First-principles data

With rev-vdW-DF2, we obtain for CH2C(CH)OH adsorbed on Ru(10-15) a q_Bader(ads) of -0.57 e, a change in work function due to adsorption of one adsorbate per 1.35 nm² of -0.25 eV and a highest adsorbate normal-mode frequency (harmonic approximation) of 3063 cm⁻¹.
Calculations on Al(dmap)(CH3) adsorbed on Al-terminated θ-CuAl2(001) (dmap: 1-dimethylamino-2-propoxide) with rev-vdW-DF2 yield a q_Bader(ads) of -0.44 e, a change in work function due to adsorption of one adsorbate per 1.46 nm² of -1.16 eV and a highest adsorbate normal-mode frequency (harmonic approximation) of 3051 cm⁻¹.
With r2SCAN+rVV10, we obtain for ethanoic acid adsorbed on the clean (110) face of RuO₂ (coverage 0.85 per nm², intact) (remark: the slab's magnetism is unchecked; the slab's magnetism is probably much exaggerated; at best metastable, as a reacted form is lower in r2SCAN+rVV10) a total Bader charge summed over the adsorbate atoms, net of nuclear charge of 0.07 e, a work function change upon adsorption of -0.61 eV and a modulus of the adsorbate's Hirshfeld-projected spin magnetic moment of 0.00 Bohr magnetons.
With rev-vdW-DF2, we obtain for Rh(cyclo[CH₂CHCHCHCHCH]) on the Rh(111) surface a q_Bader(ads) of -0.01 e, a change in work function due to adsorption of one adsorbate per 1.01 nm² of -1.11 eV and a highest adsorbate normal-mode frequency (harmonic approximation) of 3031 cm⁻¹.
With r2SCAN+rVV10, we obtain for Ru(EtCp)2 adsorbed on Ge(100)-(2×1), with one Cl on each dimer atom (coverage 0.78 per nm², intact) (remark: the gap nearly closes, so it's sensitive to the cell and method) a total Bader charge summed over the adsorbate atoms, net of nuclear charge of 0.10 e and a vacuum level shift upon adsorption of -0.40 eV.
With r2SCAN+rVV10, we obtain for HBr adsorbed on dried amorphous SiO2, with strained, exposed Si and 1.4 free OH per nm² (coverage 0.69 per nm², intact) (remark: one small patch, and a learned potential made the glass; the surface is metastable, as it has a lower form) a total Bader charge summed over the adsorbate atoms, net of nuclear charge of -0.02 e and a vacuum level shift upon adsorption of 0.44 eV.
With rev-vdW-DF2, we obtain for atomic O adsorbed on Si-terminated hexagonal MoSi2(10-11) a q_Bader(ads) of -1.61 e, a change in work function due to adsorption of one adsorbate per 1.07 nm² of 0.10 eV and a highest adsorbate normal-mode frequency (harmonic approximation) of 622 cm⁻¹.
Calculations on adsorbed SiH₄ on clean TiN(100) (coverage 0.86 per nm², intact) with r2SCAN+rVV10 yield a total Bader charge summed over the adsorbate atoms, net of nuclear charge of 0.10 e and a work function change upon adsorption of 0.37 eV.
Calculations on CCCC adsorbed on Si-terminated IrSi(011) (axes b < a < c) with rev-vdW-DF2 yield a q_Bader(ads) of -1.63 e, a change in work function due to adsorption of one adsorbate per 1.57 nm² of 0.22 eV and a highest adsorbate normal-mode frequency (harmonic approximation) of 1951 cm⁻¹.
With rev-vdW-DF2, we obtain for adsorbed CH₃CHC on the Al-terminated γ-TiAl(110) surface a q_Bader(ads) of -2.02 e, a change in work function due to adsorption of one adsorbate per 1.37 nm² of -0.11 eV and a highest adsorbate normal-mode frequency (harmonic approximation) of 2997 cm⁻¹.
Calculations on OH/ε-TaN(101̄1) (N-terminated surface) with rev-vdW-DF2 yield a q_Bader(ads) of -0.65 e, a change in work function due to adsorption of one adsorbate per 1.12 nm² of -0.24 eV and a highest adsorbate normal-mode frequency (harmonic approximation) of 3624 cm⁻¹.
Calculations on AlMe2(OiPr) adsorbed on a free monolayer of MoS2 (coverage 0.72 per nm², intact) with r2SCAN+rVV10 yield a total Bader charge summed over the adsorbate atoms, net of nuclear charge of 0.03 e and a vacuum level shift upon adsorption of 0.09 eV.